Calculated properties

amorphous InGaZnO$_4$ (a-InGaZnO$_4$), O atom (bonded to 2 Ga and 1 Zn; to 1 In, 2 Ga and 1 Zn without the defect; 3.00 Å from the defect) at interstitial H (charge +1; as a hydroxyl; nearest metals Ga at 2.5 Å, In at 2.6 Å, In at 2.7 Å, In at 2.9 Å and Ga at 2.9 Å) by r²SCAN (remark: not checked against measurements; a learned potential made the glass; includes a lasting rearrangement of the glass; without the cell's charged background, about 0.2 eV higher per unit of positive charge; with the core hole its sign may differ) → initial-state O 1s core-level binding energy shift relative to the O average in the defect-free film 0.14 eV, O 1s BE shift (initial state only, same atom, defective minus pristine) 0.21 eV